First-principles data

We ran GW (G0W0@r2SCAN) on Mg₂GeZnO₄ (Pmm2, orthorhombic) (in the Mg₂SnZnO₄ lattice) and found that its computed smallest direct gap is 3.448 eV.
We ran B1WC on LaSi₂TaO₈ (I4̄m2, tetragonal) and found that its computed smallest direct gap is 4.570 eV.
When ordered ZrPtGe₀.₅Sn₀.₅ (R3m, rhombohedral) is calculated with DFT-LDA, the computed smallest direct gap is 1.407 eV.
When ordered CuIn₀.₇₅Ga₀.₂₅O₂ (P3̄m1, trigonal) is calculated with HSE06 hybrid DFT, the computed smallest direct gap is 2.752 eV.
When CdAsP (I2₁2₁2₁, orthorhombic) is calculated with HSEsol, the computed smallest direct gap is 1.675 eV.
We ran r2SCAN meta-GGA on Sn₂HfGeP₄ (Cm, monoclinic) and found that its computed smallest direct gap is 0.910 eV.
When BiTeI (C2/m, monoclinic) is calculated with RS-DDH, the computed smallest direct gap is 1.712 eV. As measured, BiTeI (P-3m1) has a band gap of 0.38 eV.
We ran optB88-vdW on BaMgZrSe₄ (P4/nbm, tetragonal) (+1.6% isotropic strain within the (001) plane) and found that its computed smallest direct gap is 2.433 eV.